DFT results

As measured, SrIn2O4 (tunnel structure, Pnma) has a band gap of 3.6 eV. SrIn2O4 [C2] was studied in r2SCAN+D3(BJ), where its calculated smallest direct gap equals 1.926 eV.